Simulation summary

We ran HSE06 on r2SCAN geometries on tantalum-doped rutile GeO2 (P42/mnm), 4.17% Ge-site substitution, 1.5×10²¹ cm⁻³ (without spin-orbit coupling, periodic arrangement of neutral dopant atoms, undoped bulk r2SCAN cell dimensions) (remark: not checked against measurements) and found that its share of the conduction band edge on Ta is 1.0 % and its spin splitting of the conduction band edge (minority minus majority) is 0.005 eV.